DFT results

compound  symmetry  case  functional  result
triclinic Au3Cu7Ga4  P-1  -  r2SCAN+rVV10  DOS within ~0.4 eV of E_F 0.284 states/eV per atom
rhombohedral CoAg3Al3  R3m  neutral missing Al atom (site 3 of 3), periodic cell with 28 atoms  PBEsol+DMFT  largest paramagnetic-state d-shell local moment at long times 0.599 μB; largest instantaneous d-electron local moment 1.510 μB
monoclinic ordered GaAs0.5Sb0.5 (100)  P21  d_slab = 11.4 Å  r2SCAN meta-GGA  workfunction 4.55 eV
monoclinic NbCrTe5 (100)  P21/m  d_slab = 8.8 Å  HISS  calculated band gap 0.00 eV